Calculated properties

Q: What does r²SCAN give for W solute diffusion along the fcc-Ir Σ7 (321)/[-111] symmetric tilt GB (remark: this method missed its lab check)?
A: The segregation energy, E_seg, with respect to the most stable bulk site in Ir (negative for attraction) is -0.01 eV.